| compound | system | theory | Wiberg bond order from Cu to the ligand's phosphoryl O | Wiberg bond order from Cu to water |
|---|---|---|---|---|
| Cu(H2PO4)2(H2O)⁻ (aq) | trigonal planar, singlet, ligand bound by 2 phosphoryl O, protonated at phosphoryl O ×4; ligand, in any protonation state: phosphate | ωB97M-V/SMD//B3LYP-D4 with no outer waters | 0.17 | 0.10 |